{"compound": "AgTi3C", "space_group": "#221", "method": "r²SCAN", "N(E_F) [per eV per atom]": 0.45}
{"compound": "PtMoVTi", "space_group": "#216", "method": "r²SCAN", "N(E_F) [per eV per atom]": 1.16}
{"compound": "Pb7Y2Ce", "space_group": "#65", "method": "r²SCAN", "N(E_F) [per eV per atom]": 0.56}
{"compound": "Ga4YbGe2", "space_group": "#108", "method": "r²SCAN", "N(E_F) [per eV per atom]": 0.39}
{"compound": "BiLa3O", "space_group": "#221", "method": "r2SCAN+rVV10", "N(E_F) [per eV per atom]": 1.01}
{"compound": "BiInPt6", "space_group": "#123", "method": "r²SCAN", "N(E_F) [per eV per atom]": 0.37}
{"compound": "Mn3Ni7Ge2", "space_group": "I4/mmm", "method": "r²SCAN", "N(E_F) [per eV per atom]": 0.42}
{"compound": "Hg6As2ICl2", "space_group": "#2", "method": "r2SCAN+rVV10", "N(E_F) [per eV per atom]": 0.065}